{"compound": "the gas-phase silylation SiHCl3 + SiH4 → SiH3SiHCl2 + HCl", "method": "transition-state theory with Eckart tunneling on PBE0-D3(BJ)//ωB97X-D3(BJ)", "remark": "not checked against measurements", "log₁₀ of the second-order rate constant (cm³ molecule⁻¹ s⁻¹) in the infinite-pressure limit at 100 °C": -44.2, "log₁₀ of the second-order rate constant (cm³ molecule⁻¹ s⁻¹) in the infinite-pressure limit at 200 °C": -37.5, "log₁₀ of the second-order rate constant (cm³ molecule⁻¹ s⁻¹) in the infinite-pressure limit at 300 °C": -33.1, "log₁₀ of the second-order rate constant (cm³ molecule⁻¹ s⁻¹) in the infinite-pressure limit at 400 °C": -29.9}
{"compound": "bare TiN(100)", "system": "bis(ethylcyclopentadienyl)ruthenium adsorbed on a full inhibitor layer of pyridine (bound by pyridine → C5H4N* + ½ H2; 4.5 per nm²), less one molecule per cell,, 1.78 nm² cell", "method": "r2SCAN+rVV10", "remark": "not checked against measurements; its electronic state is in doubt", "molecular ΔE_ads (negative for binding) [eV]": -0.66}
{"compound": "reaction of CoH* with H* forming Co* and H2* on Co/Si-terminated CoSi(100)", "method": "RPBE//rev-vdW-DF2", "remark": "this method puts whole depositions too far uphill", "reaction energy with each species adsorbed separately [eV]": 0.22}
{"compound": "vacancy-compensated Sc-doped Hf0.5Zr0.5O2 (monoclinic, P21/c) with 12.5% Sc on cation sites and 3.12% vacancies on O sites", "system": "clamped to the polar phase's (001) plane at 0% biaxial strain, in its own lowest orientation, one quasi-random Hf14Zr14Sc4O62 cell", "method": "r2SCAN+rVV10", "unit-cell angle β [°]": 98.7, "volume per cation [Å³]": 34.33, "σ_∥ (mean in-plane stress, tensile positive) [GPa]": -1.7}